With r2SCAN+rVV10//rev-vdW-DF2, we obtain for the reaction Si2H6* → SiH3SiH2* + H* on Si-terminated PtSi(011) (axes b < a < c) precovered with 6.3 Cl per nm² (1.58 nm² cell) (remark: not checked against measurements; the surface itself rearranges) a reaction energy (each species adsorbed separately) of 0.06 eV. With r2SCAN+rVV10, we obtain for single C atom on free-standing graphene, V6 pore, 6 rim C–H terminations (one H per rim atom) (remark: r2SCAN+rVV10 missed the one such barrier measured; a lower site may be missing; only between two bound sites, not for getting free; leaving the opening costs more; changing places with one of the sheet's atoms may be far easier) a barrier to pass through the sheet from where it lands of 1.83 eV. With GGA-PBEsol, we obtain for antipolar orthorhombic (Pbca) ZrO2 with Ca on 3.12% of the cation sites, compensating vacancies on 1.56% of the O sites and uncompensated vacancies on 3.12% of the O sites (stress-free, one quasi-random Zr31CaO61 cell) (remark: not checked against measurements) a shortest edge of the pseudocubic cell of 5.025 Å, a middle edge of the pseudocubic cell of 5.072 Å and a longest edge of the pseudocubic cell of 5.247 Å. Calculations on mode I cleavage on (001) in orthorhombic iridium monosilicide (Pnma) (MnP-type structure, axes b < a < c, cut between atomic planes 0.79 Å apart, with Si outermost on both sides) with r2SCAN+rVV10 on r2SCAN geometries (remark: not checked against measurements; r2SCAN probably overstates the clean faces' magnetism) yield a relaxed work of separation (both faces together, in the 1×1 cell) of 5.41 J/m², a rigid work of separation (both faces together, unrelaxed) of 5.85 J/m² and a peak traction (in rigid separation, estimated at r2SCAN's peak opening) of 37.6 GPa. Calculations on the aqueous cleavage of the Zn-O bond of Zn(OH)(H2O)2-OIn(OH)2(H2O) (a cluster model of an oxide of In, Ga, Zn or Sn, such as IGZO or ITO) by acid hydrolysis with H3O⁺ (3 further explicit waters, etchant at 1 mol/L, hydrolysis) with ωB97M-V/SMD//B3LYP-D4 (remark: this method missed its lab check; the change with temperature is unreliable; the metal has fewer neighbors than in many solids, so may react far more easily than its film; the metal may hold too few waters; ωB97M-V's barriers on metals are below measured ones; forms with a further bridge, which can be much lower, were left out) yield a Gibbs energy barrier at 80 °C (largest rise from the reactants or any minimum reached first) of 28.8 kJ/mol, a log10 of the Eyring rate per bond in s⁻¹ (80 °C, 1 mol/L of etchant) of 8.6, a Gibbs energy barrier at 160 °C (largest rise from the reactants or any minimum reached first) of 30.2 kJ/mol and a log10 of the Eyring rate per bond in s⁻¹ (160 °C, 1 mol/L of etchant) of 9.3. With r²SCAN, we obtain for an O atom (bonded to 2 In and 1 Ga; 3.01 Å from the defect) at an O vacancy (charge 0; the missing O was bonded to 1 In and 2 Ga; nearest metals Ga at 1.5 Å, Ga at 1.7 Å, In at 2.7 Å, Ga at 3.3 Å and Zn at 3.6 Å) in amorphous InGaZnO_x (In/Ga/Zn molar ratio 3/2/1) (remark: such values missed their lab check; a learned potential made the glass) a quadrupole coupling C_Q of ¹⁷O of 4.53 MHz and a field-gradient asymmetry η of 0.39. Calculations on the reaction Ti(N(CH3)2)4* → Ti(CH3NCH2)(N(CH3)2)3* + H* on Si-terminated C54-TiSi2(111) precovered with 5.5 I per nm² (1.82 nm² cell) with rev-vdW-DF2 (remark: this method missed its lab check on clean surfaces' barriers; the barrier may be too high, as the path starts above the reactants' lowest state; it binds differently on the clean surface) yield an energy of the transition state less that on the clean surface, both relative to the gas of 0.66 eV. Calculations on the hydrogen interstitial paired with a magnesium substitutional on hafnium in ordered Hf0.5Zr0.5O2 (Pc) (net spin 0 μB at charge +1 and 1 μB at charge 0) with HISS (remark: one charge is never the lowest (negative U); one vibration describes it poorly; such values missed their lab check) yield an effective phonon energy (charge +1, along the +1/0 configuration coordinate) of 83 meV and an effective phonon energy (charge 0, along the +1/0 configuration coordinate) of 37 meV. With r2SCAN on HSE06 geometries, we obtain for a mercury substitutional on gallium in β-gallium sesquioxide (charge +1, spin 1, on the Ga site with 6 O at a mean 2.00 Å, about Cs symmetry, nucleus: O with 3 Ga at 1.89 to 2.13 Å and 1 Hg at 2.14 Å, 2.14 Å from the atom with the most spin) a quadrupole coupling eQVzz/h of ¹⁷O of -4.02 MHz and a net spin on the atom (in its Voronoi cell) of 0.252 electrons. With DD-RSH-CAM, we obtain for Sc on Al's site in α-AlF3 (R-3c) (remark: less sure for a partly filled d or f shell; the host's gap may be too wide) a transition level above valence band (0/-1) of 13.44 eV and a transition level below conduction band (0/-1) of 2.09 eV. Calculations on Pd on Sb's site in rhombohedral Sb2Te3 (R-3m) with r2SCAN+rVV10 yield a distance from the Pd atom to its nearest neighbour, Te (charge -1) of 2.70 Å, a displacement of the Pd atom from the lattice site (charge -1) of 0.20 Å, a distance from the Pd atom to its nearest neighbour, Te (charge -3) of 2.63 Å and a displacement of the Pd atom from the lattice site (charge -3) of 1.66 Å. Calculations on an O atom (of a hydroxyl; neighbours In at 2.14 Å (which has 5 O), In at 2.28 Å (5 O), In at 2.34 Å (6 O); H at 1.027 Å; 1.03 Å from the defect) at interstitial H (charge +1; as a hydroxyl; nearest metals In at 2.6 Å, In at 2.7 Å, In at 2.7 Å, In at 2.9 Å and In at 2.9 Å) in a-In2O3 with r²SCAN (remark: such values missed their lab check; a learned potential made the glass) yield a quadrupole coupling C_Q of ¹⁷O of -3.33 MHz and a field-gradient asymmetry η of 0.58. With PBEsol on r2SCAN geometries, we obtain for Mg on Hf's site (2.9 Å into the monoclinic HfO2(001) from the electrode's outer plane; nearest its centre are Mg at 0.0 Å, O at 1.9 Å and O at 2.0 Å) in a stack of metal-insulator-metal stack (monoclinic HfO2(001), Ti3AlC(001) electrodes) (remark: atoms' shifts narrowly missed their lab check; one small model of the interface; the stack's own moments are left out) an initial-state O 1s binding-energy shift caused by the defect (one atom 1.9 Å from the defect's centre) of -0.54 eV, an initial-state O 1s binding-energy shift caused by the defect (one atom 2.0 Å from the defect's centre, the lower in value of 2 sorts there) of -0.57 eV, an initial-state O 1s binding-energy shift caused by the defect (mean over 2 atoms 2.0 Å from the defect's centre, the higher in value of 2 sorts there) of -0.41 eV, an initial-state O 1s binding-energy shift caused by the defect (one atom 2.7 Å from the defect's centre) of -0.65 eV, an initial-state O 1s binding-energy shift caused by the defect (one atom 2.8 Å from the defect's centre) of -0.45 eV and an initial-state Hf 4f binding-energy shift caused by the defect (one atom 3.1 Å from the defect's centre) of -0.13 eV. With HSE, we obtain for interstitial O near the interface of Al2SiO5 on GaN(0001) (1.3 Å into the GaN from interface 2, the N face, (000-1), of GaN against Al2SiO5, bonded to 4 Ga at charge +2, bonded to 3 Ga at charge -2) (remark: one site in one model; a metastable level; includes a wider rearrangement of the stack; this method missed its lab check) a transition level above valence band of amorphous Al2SiO5 (-1/-2) of 3.35 eV and a transition level below conduction band of amorphous Al2SiO5 (-1/-2) of 2.36 eV. Calculations on the reaction Si-O + CH3OH → Si-OCH3 + H-O of one molecule with one Si-O bond in porous OSG (SiCOH) network of composition Si27C18O45H54 with three Si atoms for every two methyl groups (at one 1.61 Å bond picked for a low transition state, with the attacked Si bonded to 4 O, and the leaving O to 2 Si at an angle of 148° to the bond) with r2SCAN on r2SCAN+rVV10 geometries (remark: the same calculation in r2SCAN+rVV10 missed its lab check on reaction energies; the glass is a bond-switching model) yield a reaction energy (from the free gas and the empty glass, negative if favourable) of -0.02 eV. With r2SCAN molecular dynamics, we obtain for one impact of a neutral 25 eV Ne atom on rearranged form of amorphous Si3N4 with NH2 and NH (incident along the normal, on a line that passes 1.12 Å from N 4.2 Å below the top and 0.41 Å from Si 5.2 Å below the top, slab at 0 K, depths below the host's highest atom, negative above it) (remark: one trajectory, not a mean; a learned potential made the glass) a kinetic energy of the projectile (at 26.4 fs) of 19.95 eV, a kinetic energy of the projectile (at 31.5 fs) of 13.11 eV, a kinetic energy of the projectile (at 36.5 fs) of 8.48 eV, a kinetic energy of the projectile (at 46.9 fs) of 5.19 eV, a kinetic energy of the projectile (at 73.9 fs) of 4.23 eV and a kinetic energy of the projectile (at 115.9 fs) of 3.73 eV.